{"compound": "BaZr₂Se₄", "space_group": "P2₁/m, #11", "method": "r2SCAN+rVV10", "calculated density [g cm⁻³]": 5.39, "ΔE vs. competing phases [meV atom⁻¹]": 60, "cohesion energy [eV/atom]": 5.37, "electronic density of states at the Fermi level N(E_F) [per eV per atom]": 0.49}
{"compound": "Tl₄SrHgS₄", "space_group": "R3̄m, #166", "method": "r2SCAN+rVV10", "calculated density [g cm⁻³]": 7.47, "cohesion energy [eV/atom]": 3.19}
{"compound": "BaHSI", "space_group": "P6₃mc, #186", "method": "r2SCAN+rVV10", "calculated density [g cm⁻³]": 3.73, "ΔE vs. competing phases [meV atom⁻¹]": 5, "cohesion energy [eV/atom]": 3.75}
{"compound": "KNaPb₂O₃", "space_group": "P2₁3, #198", "method": "r²SCAN", "calculated density [g cm⁻³]": 6.39, "cohesion energy [eV/atom]": 3.68}
{"compound": "ScOI", "space_group": "P4/nmm, #129", "method": "optB86b-vdW", "calculated density [g cm⁻³]": 5.00, "ΔE vs. competing phases [meV atom⁻¹]": 32}
{"compound": "GaAl2AsS3", "space_group": "Pmm2", "method": "r2SCAN+rVV10", "calculated density [g cm⁻³]": 3.17, "ΔE vs. competing phases [meV atom⁻¹]": 87, "cohesion energy [eV/atom]": 4.20}
{"compound": "PtSn4-type IrSn₄", "method": "r²SCAN", "calculated density [g cm⁻³]": 9.56, "ΔE vs. competing phases [meV atom⁻¹]": 31, "cohesion energy [eV/atom]": 4.18, "electronic density of states at the Fermi level N(E_F) [per eV per atom]": 0.33}
{"compound": "As₄OS₄", "space_group": "C2/c, #15", "method": "r2SCAN+rVV10", "calculated density [g cm⁻³]": 3.34, "ΔE vs. competing phases [meV atom⁻¹]": 124, "cohesion energy [eV/atom]": 3.30}
{"compound": "Cd3Zn2(PO4)2", "space_group": "P21/c", "method": "r2SCAN+rVV10", "calculated density [g cm⁻³]": 5.00, "ΔE vs. competing phases [meV atom⁻¹]": 63, "cohesion energy [eV/atom]": 4.28}
{"compound": "Ba₃Mg₄Cd₂As₆", "space_group": "P31m, #157", "method": "r²SCAN", "calculated density [g cm⁻³]": 4.81, "ΔE vs. competing phases [meV atom⁻¹]": -1, "cohesion energy [eV/atom]": 3.20}
{"compound": "MoTcB₂C", "space_group": "P6₃mc, #186", "method": "r²SCAN", "calculated density [g cm⁻³]": 7.91, "ΔE vs. competing phases [meV atom⁻¹]": 113, "cohesion energy [eV/atom]": 6.64, "electronic density of states at the Fermi level N(E_F) [per eV per atom]": 0.37}
{"compound": "Tl₂AcAuTe₃", "space_group": "R3m, #160", "method": "r2SCAN+rVV10", "calculated density [g cm⁻³]": 8.21, "ΔE vs. competing phases [meV atom⁻¹]": 37, "cohesion energy [eV/atom]": 3.67}
{"compound": "NiTe", "space_group": "R3̄m, #166", "method": "r2SCAN+rVV10", "calculated density [g cm⁻³]": 7.84, "ΔE vs. competing phases [meV atom⁻¹]": 63, "cohesion energy [eV/atom]": 3.85, "electronic density of states at the Fermi level N(E_F) [per eV per atom]": 0.51, "measured": "NiTe (NiAs type, P63/mmc): density 8.08 g/cm³ (powder, pycnometry); NiTe (P63/mmc): cohesive energy 660 kJ/mol (heats of formation)"}
{"compound": "Ca₃Al₂As₄", "space_group": "Pnnm, #58", "method": "r2SCAN+rVV10", "calculated density [g cm⁻³]": 3.68, "ΔE vs. competing phases [meV atom⁻¹]": -28, "cohesion energy [eV/atom]": 4.08, "measured": "Ca3Al2As4 (C2/c): density 3.71 g/cm³ (X-ray density, X-ray diffraction)"}
{"compound": "KNaP2O6", "space_group": "P1", "method": "r2SCAN+rVV10", "calculated density [g cm⁻³]": 2.57, "ΔE vs. competing phases [meV atom⁻¹]": 30, "cohesion energy [eV/atom]": 5.06}
{"compound": "BiSiTe₃", "space_group": "R3̄, #148", "method": "r2SCAN+D4", "calculated density [g cm⁻³]": 6.05, "ΔE vs. competing phases [meV atom⁻¹]": -52}
{"compound": "TaRe", "space_group": "Pm3̄m, #221", "method": "r²SCAN", "calculated density [g cm⁻³]": 18.84, "cohesion energy [eV/atom]": 8.26, "electronic density of states at the Fermi level N(E_F) [per eV per atom]": 0.21}
{"compound": "Ti3Ni15Ru5P6", "space_group": "Cm", "method": "PBEsol", "calculated density [g cm⁻³]": 8.28, "electronic density of states at the Fermi level N(E_F) [per eV per atom]": 0.49}
{"compound": "TlIO3", "space_group": "R3m", "method": "r2SCAN+rVV10", "calculated density [g cm⁻³]": 7.08, "ΔE vs. competing phases [meV atom⁻¹]": -3, "cohesion energy [eV/atom]": 3.08, "measured": "density 6.8 g/cm³ (trigonal)"}
{"compound": "K₂Ta₂O₅", "space_group": "P4/mmm, #123", "method": "r²SCAN", "calculated density [g cm⁻³]": 6.82, "cohesion energy [eV/atom]": 6.12, "electronic density of states at the Fermi level N(E_F) [per eV per atom]": 0.253}
{"compound": "LiAu5", "space_group": "P-62m", "method": "r²SCAN", "calculated density [g cm⁻³]": 16.19, "ΔE vs. competing phases [meV atom⁻¹]": 26, "cohesion energy [eV/atom]": 3.34, "electronic density of states at the Fermi level N(E_F) [per eV per atom]": 0.25}
{"compound": "Y₅Ir₂Bi", "space_group": "I4/mcm, #140", "method": "r²SCAN", "calculated density [g cm⁻³]": 8.29, "ΔE vs. competing phases [meV atom⁻¹]": 28, "cohesion energy [eV/atom]": 5.48, "electronic density of states at the Fermi level N(E_F) [per eV per atom]": 0.87}
{"compound": "Si₂N₂IBr", "space_group": "Pc, #7", "method": "r2SCAN+rVV10", "calculated density [g cm⁻³]": 4.01, "ΔE vs. competing phases [meV atom⁻¹]": 38, "cohesion energy [eV/atom]": 4.71}
{"compound": "KAsF₆", "space_group": "P312, #149", "method": "r2SCAN+rVV10", "calculated density [g cm⁻³]": 2.88, "ΔE vs. competing phases [meV atom⁻¹]": 42, "cohesion energy [eV/atom]": 3.81}
{"compound": "GdOsH₈", "space_group": "I4mm, #107", "method": "r²SCAN", "calculated density [g cm⁻³]": 7.11, "ΔE vs. competing phases [meV atom⁻¹]": 103, "cohesion energy [eV/atom]": 3.32, "electronic density of states at the Fermi level N(E_F) [per eV per atom]": 0.11}
{"compound": "W₃NiB₃", "space_group": "Cmcm, #63", "method": "r2SCAN+rVV10", "calculated density [g cm⁻³]": 14.93, "ΔE vs. competing phases [meV atom⁻¹]": -8, "cohesion energy [eV/atom]": 7.45, "electronic density of states at the Fermi level N(E_F) [per eV per atom]": 0.28}
{"compound": "Na₃AlAs₂", "space_group": "Ibam, #72", "method": "r2SCAN+rVV10", "calculated density [g cm⁻³]": 2.88, "ΔE vs. competing phases [meV atom⁻¹]": -40, "cohesion energy [eV/atom]": 2.86, "measured": "density 2.8 g/cm³ (orthorhombic, calculated from lattice parameters, X-ray)"}
{"compound": "CsHS", "space_group": "P4mm", "method": "r²SCAN", "calculated density [g cm⁻³]": 3.43, "ΔE vs. competing phases [meV atom⁻¹]": 18, "cohesion energy [eV/atom]": 2.91}
{"compound": "rhombohedral NdOF", "space_group": "R3̄m, #166", "method": "r2SCAN+rVV10", "calculated density [g cm⁻³]": 6.71, "ΔE vs. competing phases [meV atom⁻¹]": -54, "measured": "NdOF (phase not stated): density 6.69 g/cm³"}
{"compound": "Cs2Pb2Si4O11", "space_group": "Fmm2", "method": "r²SCAN", "calculated density [g cm⁻³]": 4.51, "cohesion energy [eV/atom]": 5.49}
{"compound": "La3Sb", "space_group": "Pm-3n", "method": "r2SCAN+rVV10", "calculated density [g cm⁻³]": 6.92, "cohesion energy [eV/atom]": 4.48, "electronic density of states at the Fermi level N(E_F) [per eV per atom]": 0.94}
{"compound": "Nb₁₂AlSiSb₂", "space_group": "Fm3̄, #202", "method": "PBEsol", "calculated density [g cm⁻³]": 8.46, "electronic density of states at the Fermi level N(E_F) [per eV per atom]": 1.31}